PET-OMAD-S (machine-learned potential) gives Zr2PdN in R3m an elastic constant C44 of 45.14 GPa, a Poisson's ratio (Hill average) of 0.348, a longitudinal speed of sound in a polycrystal of 5.306 km/s, a transverse speed of sound in a polycrystal of 2.562 km/s and an elastic Debye temperature of 345.9 K.